Calculated properties

Crystal  System  Method  Remark  ¹⁷O QCC (C_Q) [MHz]
a-InGaZnO4 (cooling rate 270 K/ps)  O atom (bonded to 1 In, 1 Ga and 1 Zn at 1.84 to 2.14 Å), non-defective cell, melt-quench realization 4  r2SCAN with semicore states  such values missed their lab check; a learned potential made the glass  4.12